First-principles data

When a pair made of a substitutional nitrogen dopant and a substitutional sulfur dopant (NGe–SGe) in diamond-cubic Ge [Fd3̄m] (defect charge +1, lattice constants taken from experiment) is calculated with r2SCAN meta-GGA (remark: such values missed their lab check; one k-point can split like atoms by about 0.3 eV), the average change in germanium 2p binding energy from its perfect-crystal value for 3 atoms 2.7 Å from the defect center (initial-state approximation) is 0.62 eV, the average change in germanium 2p binding energy from its perfect-crystal value for 3 atoms 3.3 Å from the defect center (initial-state approximation) is 0.81 eV, the average change in germanium 2p binding energy from its perfect-crystal value for 5 atoms 4.0 Å from the defect center (initial-state approximation) is 0.28 eV and the average change in germanium 2p binding energy from its perfect-crystal value for 3 atoms 4.9 Å from the defect center (initial-state approximation) is 0.01 eV.